{"compound": "BaPb3Se4", "space_group": "Cmmm", "method": "DFT-r2SCAN", "remark": "without LO-TO splitting", "top zone-centre optical mode [cm^-1]": 153}
{"compound": "intermetallic NiAuAg2", "space_group": "R3m, #160", "method": "DFT-HSE06", "cell volume per atom [Å³ per atom]": 16.3}
{"compound": "intermetallic Ca4AuCu", "space_group": "I422, #97", "system": "(001) plane strained biaxially by +2%", "method": "DFT-r2SCAN", "cell volume per atom [Å³ per atom]": 29.7}
{"compound": "Zn2Si (zinc silicide)", "space_group": "Fm-3m, #225", "method": "HISS", "N(E) within ~0.2 eV of EF [states/eV per atom]": 0.152, "average vF [10⁵ m/s]": 10.53, "modulus of rigidity (Hill average) [GPa]": 39.25, "Hill Young's modulus EH [GPa]": 101.5, "elastic constant C11 [GPa]": 118.9, "elastic constant C12 [GPa]": 62.91}
{"compound": "MoV2S4Se2", "space_group": "P-3m1", "method": "rVV10", "bulk modulus B0 [GPa]": 44}
{"compound": "Ta3Mo4", "space_group": "R3m", "method": "MACE-MPA-0 (machine-learned potential)", "elastic constant C44 [GPa]": 123.2, "VRH Poisson's ratio": 0.351, "longitudinal sound velocity vl (polycrystalline) [km/s]": 5.618, "speed of sound (shear waves, polycrystal) [km/s]": 2.692, "Debye temperature (elastic) [K]": 352.8}
{"compound": "HfMoSe2Te2", "space_group": "P3m1, #156", "method": "rVV10", "remark": "without LO-TO splitting", "top zone-centre optical mode [cm^-1]": 238}
{"compound": "InTaO4", "space_group": "I41md", "method": "DFT-PBEsol", "enthalpy of formation [eV atom⁻¹]": -2.35}